DFT results

Compound & Space group & Case & Functional & γ_surf [J m-2] \\
\hline
LaRhGe & C2/m & (001) surface, 5.2 Å film & r²SCAN & 0.84 \\